Compound  Space group  Method  Volume [Å³ per atom]
SrTe4Y2  #10  r2SCAN  37.1